DFT results

- CHC(ads) → C2(ads) + H(ads) on the Ir(100) surface: rev-vdW-DF2 (remark: this method missed its lab check) activation barrier relative to the adsorbed reactant 1.34 eV
- the reaction Rh(hfac)(CO)2* → Rh(hfac)(CO)* + CO* on Rh(111) precovered with 7.6 H per nm², 1.57 nm² cell, hfac: hexafluoroacetylacetonate: rev-vdW-DF2 (remark: this method missed its lab check on clean surfaces' barriers; the barrier may be too high, as the path starts above the reactants' lowest state) activation barrier relative to the adsorbed reactant 0.29 eV, apparent activation barrier, referenced to the gas-phase reactant -2.78 eV, transition-state destabilisation relative to the clean surface, both energies referenced to the gas (positive = less stable) 0.20 eV
- reaction MoHCp2* → MoH(Cp)* + (Cp)* on Mo/Si-terminated tetragonal MoSi2(110): optB88-vdW//rev-vdW-DF2 (remark: the same calculation in rev-vdW-DF2 missed its lab check) activation barrier relative to the adsorbed reactant 0.46 eV
- conversion of adsorbed amidine HMe-amd to adsorbed amidinate Me-amd plus adsorbed H on RuAl(110), Al/Ru-terminated, HMe-amd: N,N'-dimethylacetamidine, Me-amd: N,N'-dimethylacetamidinate: r²SCAN+rVV10//rev-vdW-DF2 (remark: the same calculation in rev-vdW-DF2 missed its lab check; the slab's lower magnetic state isn't used) activation barrier relative to the adsorbed reactant 0.94 eV, apparent activation barrier, referenced to the gas-phase reactant -1.35 eV